Computed values

HSE06+D3 run on Hf3Br2Cl4 (P3m1), -2.25% biaxial strain in the (0001) plane, other dimensions held finished: electron effective mass m* = 0.51 m_0
DFT-r2SCAN run on double perovskite TaLa2LiO6, at 12 GPa finished: electron effective mass m* = 1.74 m_0
DFT-HSE06 run on Mo3Se2S2Te2 (Cm), at 1.5 GPa (remark: doubtful) finished: electron effective mass m* = 0.58 m_0
DFT (LDA) run on Li3SbSSe3 (R3m) finished: electron effective mass m* = 0.51 m_0